Simulation summary

At the DD-PBE0 on HSE06 geometries level, the silicon-titanium pair (Si_C–Ti_Si) in 4H-silicon carbide (4H polytype, charge -1, spin 1/2, on the quasi-cubic site of C and the quasi-cubic site of Si, about Cs symmetry, nucleus: Si with 4 C at 1.84 to 1.89 Å, 3.16 Å from the atom with the most spin, mean of 2 alike) shows a Voronoi spin population of the atom of 0.006 electrons.

At the DD-PBE0 on HSE06 geometries level, a substitutional tantalum impurity at the hafnium site (Ta_Hf) in HfO2 (hafnium dioxide) (Pca21, orthorhombic) (charge 0, spin 1/2, about C1 symmetry, nucleus: Hf with 7 O at 2.04 to 2.23 Å, 3.5 Å from the atom with the most spin) (remark: the electron may be partly the host's own) shows a Voronoi spin population of the atom of 0.003 electrons.